{"formula": "BaBi2Cu2O8", "sg": "R-3, rhombohedral", "xc": "r²SCAN", "computed band-gap energy [eV]": 0.0}